Calculated properties

Bi2 F2 O1 Sr2 Ti2 [I4/mmm], (100) face, film 4.1 angstroms in thickness
functional: r2SCAN+SOC
ionization potential: 3.4 eV

Al1 Ga1 Se3 [C2/m], 2D sheet, 1 monolayer
functional: HSEsol
ionization potential: 6.9 eV

Li3BrI2 [Imm2], (010) surface, 13.1 Å film
functional: PBEsol
ionization potential: 6.7 eV

Ca1 I1 N1 Sr1 [R3̄m], (112̄0) face, film 3.9 angstroms in thickness
functional: PBEsol
ionization potential: 3.1 eV

CrSeI [Pmmn], sheet, 3 layers
functional: r2SCAN
ionization potential: 5.7 eV

Ag1 Mg1 Rb1 Te2, (100) surface slab, about 9 Å thick, with sulfur in place of the outermost tellurium
functional: LDA+SOC
ionization potential: 4.1 eV

lithium oxide (Li₂O) [P4₂/mnm], (001) face, film 18.4 angstroms in thickness
functional: HISS
ionization potential: 6.4 eV

F1 I1 Rb1, (101) surface slab, film thickness ~8 Å, plane indexed on the ordered lattice
functional: PBEsol
ionization potential: 4.2 eV

Cu2 Hf1 S3 [P2₁/m], (010) face, film 9.1 angstroms in thickness
functional: PBEsol
ionization potential: 5.1 eV

F8 Mg1 O2 V2 [C2/m], 2D sheet, number of layers: 2
functional: r2SCAN+D3(BJ)
ionization potential: 10.2 eV

gallium tantalate (GaTaO₄) [I4₁md], (100) face, film 9.8 angstroms in thickness
functional: HSE06
ionization potential: 8.4 eV

Ba2 O2 Se1 Te1 Zn2 [P3m1], (112̄0) face, film 8.4 angstroms in thickness
functional: HSE06
ionization potential: 4.8 eV